First-principles data

| Crystal | Case | Theory | Remark | Initial-state O 1s binding-energy shift (relative to its element's mean in the defect-free film) [eV] | Initial-state O 1s binding-energy shift (relative to the same atom without the defect) [eV] |
|---|---|---|---|---|---|
| amorphous InGaZnO4 of low density (5.53 g/cm³) | O atom (bonded to 1 Ga and 2 Zn; 3.07 Å from the defect) at an O vacancy (charge 0; the missing O was bonded to 2 In and 1 Ga; nearest metals Ga at 1.8 Å, In at 1.8 Å, In at 2.7 Å, Ga at 2.9 Å and Zn at 3.3 Å) | r²SCAN | not checked against measurements; a learned potential made the glass; with the core hole its sign may differ | -0.33 | -0.21 |